[DFT (LDA)] FeCl2(100) surface (P4_2/mnm, No. 136), film thickness 11.9 Å (remark: not the ground state): γ_surf = 0.33 J/m^2
[DFT (r2SCAN)] Y3Au2, (100) surface slab, ~8 Å thick: vacuum work function = 3.46 eV